Simulation summary

[r2SCAN] an extra Mg atom in amorphous Ru50Ti50, relaxed from the largest voids, mean over sites (remark: not checked against measurements; a learned potential made the glass): E_sol (ref. bulk Mg) = 0.72 eV, solution energy at the transition state of the lowest-barrier hop (bulk Mg reference) = 1.52 eV
[RPBE on r²SCAN geometries] AuAl2 in Fm-3m, V on Al's site (remark: not checked against measurements): defect formation energy of dissolved V, chemical potentials fixed by bulk V and bulk Al = 1.46 eV
[PBEsol on r²SCAN geometries] dipalladium silicide in P-62m, hexagonal, Ta at the Si position (TaSi), the lowest of the inequivalent sites, rich limits set by the pure elements or spontaneous vacancies, ignoring other compounds (remark: not checked against measurements): Ta impurity formation energy in the Pd-rich limit, referenced to bulk Ta = -0.28 eV, Ta impurity formation energy in the Si-rich limit, referenced to bulk Ta = 2.01 eV
[PBEsol on r²SCAN geometries] Ti3SiC2 in P63/mmc, interstitial Zn (remark: not checked against measurements): dissolution energy of Zn, referenced to bulk Zn = 1.28 eV
[RPBE on r²SCAN geometries] RuSi in Pm-3m, Cd on Si's site, rich limits set by the pure elements or spontaneous vacancies, ignoring other compounds (remark: not checked against measurements; may not be converged with the cell's size): Cd impurity formation energy in the Ru-rich limit, referenced to bulk Cd = 1.69 eV, Cd impurity formation energy in the Si-rich limit, referenced to bulk Cd = 2.16 eV
[r2SCAN] tungsten monocarbide in P-6m2, hexagonal, B interstitial defect (B_i), most stable site, B next to 3 C, B taken from B2H6 with release of H2 (remark: not checked against measurements): dissolution energy neglecting zero-point vibrations = 0.95 eV, heat of solution with zero-point correction = 0.65 eV
[PBEsol on r²SCAN geometries] molybdenum interstitial in amorphous La2Si2O7, charge +1, Fermi level at mid-gap, mean over cells' lowest sites (remark: not checked against measurements; a learned potential made the glass): E_sol (ref. bulk Mo) = 3.19 eV, incorporation energy relative to an isolated Mo atom = -3.93 eV
[RPBE on r²SCAN geometries] tantalum disilicide in P6222, hexagonal, Hf at the Si position (HfSi), rich limits set by the pure elements or spontaneous vacancies, ignoring other compounds (remark: not checked against measurements): Hf impurity formation energy in the Ta-rich limit, referenced to bulk Hf = 1.07 eV, Hf impurity formation energy in the Si-rich limit, referenced to bulk Hf = 1.74 eV